Computed values

ωB97M-V/SMD//B3LYP-D4 predicts that the rupture of the Si–N linkage of SiF3–NHSiH3 (a molecular model of silicon nitride) on reaction with the F⁻ ion in water (3 further explicit waters, etchant at 1 mol/L, associative path) (remark: this method missed its lab check) has a Gibbs energy of the reactant complex relative to the separated reactants (25 °C) of 21.0 kJ/mol, a Gibbs energy of the first intermediate relative to the separated reactants (adduct, 25 °C) of -32.5 kJ/mol, a Gibbs energy of the second transition state relative to the separated reactants (Si-O forms, 25 °C) of -0.7 kJ/mol, a Gibbs energy of the second intermediate relative to the separated reactants (adduct, 25 °C) of -3.6 kJ/mol, a Gibbs energy of the third transition state relative to the separated reactants (2 H transfers, 25 °C) of 17.2 kJ/mol and a Gibbs energy of the third intermediate relative to the separated reactants (adduct, 25 °C) of -53.1 kJ/mol.